Simulation summary

Tl replacing Sn (Tl<sub>Sn</sub>) in sodium tin bromide Na<sub>2</sub>SnBr<sub>4</sub> (Cmmm, No. 65) (site fraction 1/4) was studied in AM05 (remark: doubtful: the moment doesn't fit the electron count, so bands are partly filled on this k-mesh), where its net spin magnetic moment per cell equals 0.791 μ_B and its highest spin moment of any atom equals 0.197 μ_B.

A neutral Mg vacancy (site 3 of 3) in Mg3CdZn2Se6 (Cm) (36-atom cell) was studied in r2SCAN+rVV10, where its net spin magnetic moment per cell equals 2 μ_B and its highest spin moment of any atom equals 0.288 μ_B.

S replacing Cl (S<sub>Cl</sub>) in rhombohedral YOCl (site fraction 1/8) was studied in rVV10, where its net spin magnetic moment per cell equals 1 μ_B.

Within vdW-DF-cx, Bi substituting for Mn in Mg5MnS6 (C2/m) (1 in 4) (remark: doubtful) is found to have a net spin magnetic moment per cell of 14 μ_B.

Sb replacing Se (Sb<sub>Se</sub>) (site 3 of 7) in InGa<sub>7</sub>TeSe<sub>7</sub> (P3m1, No. 156) (site fraction 1/21) was studied in N12 (remark: doubtful: the moment doesn't fit the electron count, so bands are partly filled on this k-mesh), where its net spin magnetic moment per cell equals 0.576 μ_B and its highest spin moment of any atom equals 0.075 μ_B.

Within DFT (PBEsol), Cu replacing Cd (Cu<sub>Cd</sub>) (site 3 of 4) in cadmium mercury zinc selenide Cd<sub>4</sub>HgZnSe<sub>6</sub> (P3m1, No. 156) (site fraction 1/16) (remark: doubtful: the moment doesn't fit the electron count, so bands are partly filled on this k-mesh) is found to have a net spin magnetic moment per cell of 0.555 μ_B and a highest spin moment of any atom of 0.130 μ_B.

Cu replacing Ge (Cu<sub>Ge</sub>) in L12 Fe<sub>3</sub>Ge (site fraction 1/8) was studied in SOGGA (remark: doubtful), where its net spin magnetic moment per cell equals 53.43 μ_B.

Within HSE12s, a neutral Pb monovacancy (V<sub>Pb</sub>) in lead ruthenium zirconium oxide PbRu<sub>2</sub>ZrO<sub>6</sub> (R3, No. 146) (calculated in a cell of 40 atoms) is found to have a net spin magnetic moment per cell of 10 μ_B and a highest spin moment of any atom of 1.388 μ_B.

Ru replacing Al (Ru<sub>Al</sub>) in chalcopyrite AgAlS<sub>2</sub> (site fraction 1/10) was studied in BLYP, where its net spin magnetic moment per cell equals 0.999 μ_B and its highest spin moment of any atom equals 0.582 μ_B.

Lu replacing Sr (Lu<sub>Sr</sub>) in SrSiO<sub>3</sub> (Pm-3m, No. 221) (site fraction 1/8) was studied in TASK (remark: doubtful), where its net spin magnetic moment per cell equals 0.399 μ_B and its highest spin moment of any atom equals 0.038 μ_B.

Within vdW-DF-C09, a neutral H monovacancy (V<sub>H</sub>) in Cu<sub>2</sub>PtC<sub>6</sub>N<sub>8</sub>H<sub>6</sub> (P-3m1, No. 164) (calculated in a cell of 69 atoms) is found to have a net spin magnetic moment per cell of 1 μ_B and a highest spin moment of any atom of 0.502 μ_B.

A neutral Ga vacancy in URuGa (P31m) (27-atom cell) was studied in DFT (PBEsol) (remark: doubtful), where its net spin magnetic moment per cell equals 7.192 μ_B.